[MACE-MPA-0 (machine-learned potential)] Cu₅Sn₂ (P4/mmm): bulk modulus = 96 GPa
[hybrid DFT (HSE06)] CuInTe₂ (I4̄2d), biaxially strained by -1.5% in the (110) plane, cell otherwise fixed: computed band gap = 1.1 eV [expt.: unstrained CuInTe2 (I-42d): band gap 0.96 eV (approximate)]